DFT results

Crystal & Case & Theory & Remark & Result \\
\hline
NH$_3$* dissociation to NH$_2$* and H* on the Ru(10$\bar{1}$5) surface with 1.8 preadsorbed EtCp ligands per nm² & simulation cell of 1.69 nm² in the surface plane & r2SCAN+rVV10//rev-vdW-DF2 & the same calculation in rev-vdW-DF2 missed its lab check on clean surfaces' barriers & transition-state energy relative to the adsorbed reactant 0.85 eV; reverse activation energy relative to the separately adsorbed products 1.81 eV \\
CH$_3$OH* dissociation into CH$_2$OH* + H* on the Ir(111) surface at an acac coverage of 3.1 nm⁻² & 1.61 nm² cell, acac: acetylacetonate & r2SCAN+rVV10//rev-vdW-DF2 & the same calculation in rev-vdW-DF2 missed its lab check on clean surfaces' barriers; the layer has a lower arrangement that the search missed; the search may have missed a lower arrangement of the layer & transition-state energy relative to the adsorbed reactant 1.18 eV; energy of the activated complex relative to the reactant in the gas phase 0.66 eV \\
reaction Cu(cyclo[CH2CH2CHCHCH2CHCHCH])* → Cu* + cyclo[CH2CH2CHCHCH2CHCHCH]* on Al/Cu-terminated η2-CuAl(001) (axes b < c < a) & - & rev-vdW-DF2 & this method missed its lab check; the saddle has no imaginary mode on a rigid slab & transition-state energy relative to the adsorbed reactant 0.25 eV \\
dissociation of SiCl$_3$N(C(CH$_3$)(NCH$_3$))(CH$_3$)* into Me-amd* and SiCl$_3$* on Co/Si-terminated CoSi$_2$(110) & Me-amd: N,N'-dimethylacetamidinate & RPBE//rev-vdW-DF2 & a lower, chelated state may have been missed; the saddle is mainly another motion than the bond's breaking; the reactant is unbound in this method, so this means little & transition-state energy relative to the adsorbed reactant 1.63 eV \\